Compound	Symmetry	System	Method	Remark	Result
monoclinic HfO2	P21/c	Ba on Hf's site next to a vacancy of O, charge -1, spin 1/2, on the O site with 3 Hf at a mean 2.08 Å, about C1 symmetry, nucleus: O with 4 Hf at 2.17 to 2.27 Å, 2.19 Å from the atom with the most spin	r2SCAN on HSE06 geometries	-	electric quadrupole interaction constant eQV_zz/h of O-17 0.53 MHz; site spin magnetisation (Voronoi-cell integration) 0.098 electrons
α-cristobalite SiO2(101) with 4.9 single silanols per nm²	-	reaction O-Hf(NEt2)3* + H → O-Hf(NEt2)2* + HNEt2 (ligand's removal by a hydrogen atom; following O-H* + Hf(NEt2)4 → O-Hf(NEt2)3* + HNEt2; the grafted Hf is bonded to one O and one OH of the surface), 1.63 nm² cell	rev-vdW-DF2//r2SCAN+rVV10	not checked against measurements; a lower path may exist	activation barrier relative to the start of the reaction pathway 0.37 eV; apparent barrier referenced to separated reactants 0.26 eV; reverse barrier from the adsorbed products 0.95 eV; overall activation energy, largest rise from any state to a later one, with desorption included 0.55 eV